Simulation summary

r2SCAN + SOC gives conduction electrons in La2O6S in C2/c, #15 a Seebeck coefficient S at T = 900 K and doping concentration 1e+18 cm⁻³ of -797 uV/K, a Seebeck coefficient S at T = 900 K and doping concentration 1e+19 cm⁻³ of -599 uV/K, a Seebeck coefficient S at T = 900 K and doping concentration 1e+20 cm⁻³ of -401 uV/K and a Seebeck coefficient S at T = 900 K and doping concentration 1e+21 cm⁻³ of -212 uV/K. r2SCAN + SOC predicts that electrons in ZnAlBS4 in I-4 has a Seebeck coefficient S at T = 900 K and doping concentration 1e+18 cm⁻³ of -657 uV/K, a Seebeck coefficient S at T = 900 K and doping concentration 1e+19 cm⁻³ of -460 uV/K, a Seebeck coefficient S at T = 900 K and doping concentration 1e+20 cm⁻³ of -275 uV/K and a Seebeck coefficient S at T = 900 K and doping concentration 1e+21 cm⁻³ of -122 uV/K. HSE06 + SOC predicts that conduction electrons in Sc2Se4Zn in Fd-3m, #227 has a Seebeck coefficient S at T = 900 K and doping concentration 1e+18 cm⁻³ of -442 uV/K, a Seebeck coefficient S at T = 900 K and doping concentration 1e+19 cm⁻³ of -272 uV/K and a Seebeck coefficient S at T = 900 K and doping concentration 1e+20 cm⁻³ of -111 uV/K. HSE06 + SOC gives p-type carriers in CdHgSeTe in R3m, #160 a Seebeck coefficient S at T = 900 K and doping concentration 1e+18 cm⁻³ of -53 uV/K, a Seebeck coefficient S at T = 900 K and doping concentration 1e+19 cm⁻³ of 132 uV/K, a Seebeck coefficient S at T = 900 K and doping concentration 1e+20 cm⁻³ of 164 uV/K and a Seebeck coefficient S at T = 900 K and doping concentration 1e+21 cm⁻³ of 63 uV/K. r2SCAN + SOC predicts that p-type carriers in AgCu2PS4 in Pmn2_1, #31 has a Seebeck coefficient S at T = 900 K and doping concentration 1e+18 cm⁻³ of 694 uV/K, a Seebeck coefficient S at T = 900 K and doping concentration 1e+19 cm⁻³ of 496 uV/K, a Seebeck coefficient S at T = 900 K and doping concentration 1e+20 cm⁻³ of 307 uV/K and a Seebeck coefficient S at T = 900 K and doping concentration 1e+21 cm⁻³ of 159 uV/K. r2SCAN + SOC gives conduction electrons in O6PtSr4 in R-3c, #167 a Seebeck coefficient S at T = 900 K and doping concentration 1e+18 cm⁻³ of -833 uV/K, a Seebeck coefficient S at T = 900 K and doping concentration 1e+19 cm⁻³ of -634 uV/K, a Seebeck coefficient S at T = 900 K and doping concentration 1e+20 cm⁻³ of -436 uV/K and a Seebeck coefficient S at T = 900 K and doping concentration 1e+21 cm⁻³ of -236 uV/K. HSE06 + SOC gives p-type carriers in H8KN3 in C222_1, #20 a Seebeck coefficient S at T = 900 K and doping concentration 1e+18 cm⁻³ of 832 uV/K, a Seebeck coefficient S at T = 900 K and doping concentration 1e+19 cm⁻³ of 633 uV/K, a Seebeck coefficient S at T = 900 K and doping concentration 1e+20 cm⁻³ of 435 uV/K and a Seebeck coefficient S at T = 900 K and doping concentration 1e+21 cm⁻³ of 235 uV/K. r2SCAN + SOC predicts that conduction electrons in Na(C2H5O2N)(NO3) in Cc, #9 (remark: The electrons are so heavy that they may hop rather than move in bands, which the calculation assumes) has a Seebeck coefficient S at T = 900 K and doping concentration 1e+18 cm⁻³ of -776 uV/K, a Seebeck coefficient S at T = 900 K and doping concentration 1e+19 cm⁻³ of -578 uV/K, a Seebeck coefficient S at T = 900 K and doping concentration 1e+20 cm⁻³ of -379 uV/K and a Seebeck coefficient S at T = 900 K and doping concentration 1e+21 cm⁻³ of -177 uV/K.